First-principles data

[ωB97M-V//ωB97X-D3(BJ)] gaseous NiFCl, name: chlorofluoronickel: Ni 3d character of the orbital vacated on vertical ionization = 74 %, Ni 4s character of the orbital vacated on vertical ionization = 12 %, F 2p character of the orbital vacated on vertical ionization = 7 %, Cl 3p character of the orbital vacated on vertical ionization = 6 %, r.m.s. radius of the orbital that loses an electron on vertical ionisation = 1.0 Å
[ωB97M-V//ωB97X-D3(BJ)] gaseous NiHF, name: fluorohydridonickel (remark: not a one-electron transition, so may not be a spectrum's first strong band): Ni 3d character of the orbital vacated on vertical ionization = 80 %, F 2p character of the orbital vacated on vertical ionization = 19 %, r.m.s. radius of the orbital that loses an electron on vertical ionisation = 0.9 Å
[ωB97M-V//ωB97X-D3(BJ)] gaseous Ni(PF3)4, name: tetrakis(trifluorophosphine)nickel: Ni 3d character of the orbital vacated on vertical ionization = 66 %, P 3p character of the orbital vacated on vertical ionization = 14 %, P 3s character of the orbital vacated on vertical ionization = 8 %, F 2p character of the orbital vacated on vertical ionization = 7 %, proportion of the orbital losing an electron on vertical ionization that is not described by the free atoms' occupied shells = 5 %, r.m.s. radius of the orbital that loses an electron on vertical ionisation = 1.4 Å
[ωB97M-V//ωB97X-D3(BJ)] gaseous Ni(CO)3(NH3), name: amminetricarbonylnickel: Ni 3d character of the orbital vacated on vertical ionization = 75 %, C 2p character of the orbital vacated on vertical ionization = 10 %, O 2p character of the orbital vacated on vertical ionization = 6 %, C 2s character of the orbital vacated on vertical ionization = 5 %, r.m.s. radius of the orbital that loses an electron on vertical ionisation = 1.2 Å